Computed values

## a-In–Ga–Zn–O with cation ratio In:Ga:Zn = 4:2:3, In atom (bonded to 5 O; to 6 O without the defect; 3.91 Å from the defect) at an O vacancy (charge 0; the missing O was bonded to 1 In, 1 Ga and 1 Zn; nearest metals In at 1.4 Å, Zn at 1.9 Å, Zn at 2.7 Å, Ga at 3.1 Å and In at 3.4 Å)
LAK on r2SCAN geometries results
remark: such values missed their lab check, which had only other elements; a learned potential made the glass
C_Q (e²qQ/h) of ¹¹⁵In: -235 MHz

## amorphous In-Ga-Zn oxide (In:Ga:Zn = 2:2:1), In atom (bonded to 5 O at 2.06 to 2.20 Å) (the lower in coupling of 2 such), defect-free, quenched sample 5
DFT (r2SCAN) results
remark: such values missed their lab check, which had only other elements; a learned potential made the glass
C_Q (e²qQ/h) of ¹¹⁵In: -187 MHz
quadrupolar asymmetry: 0.85

## amorphous indium-zinc oxide (1:3 In:Zn), In atom (bonded to 6 O; 3.64 Å from the defect) at an O vacancy holding one H (charge -1; as H on metal; the missing O was bonded to 3 In and 1 Zn; nearest metals In at 1.7 Å, Zn at 2.0 Å, Zn at 2.2 Å, Zn at 2.7 Å and Zn at 3.0 Å)
HSE06 on r2SCAN geometries results
remark: such values missed their lab check, which had only other elements; a learned potential made the glass; it may ionize in a larger cell; metals trap two of the electrons, and in HSE06 such forms are almost never as stable as charge +1
C_Q (e²qQ/h) of ¹¹⁵In: 320 MHz

## amorphous In-Ga-Zn oxide (In:Ga:Zn = 1:2:1), In atom (bonded to 5 O; 3.77 Å from the defect) at an O vacancy holding one H (charge +1; as H on metal; the missing O was bonded to 1 Ga and 3 Zn; nearest metals Zn at 1.7 Å, Zn at 1.9 Å, Zn at 2.1 Å, Ga at 2.7 Å and In at 3.5 Å)
DFT (r2SCAN) results
remark: such values missed their lab check, which had only other elements; a learned potential made the glass
C_Q (e²qQ/h) of ¹¹⁵In: -123 MHz
quadrupolar asymmetry: 0.30